Calculated properties

At the PBEsol level, Ga3Ni2Mn in No. 123 (in the MnNi2Al3 lattice) shows a density of states within about 0.4 eV of the Fermi energy of 0.503 states/eV per atom, a GH of 57.16 GPa, an E_VRH of 154.3 GPa, a C11 of 220.0 GPa, a C12 of 134.2 GPa and a C13 of 159.5 GPa.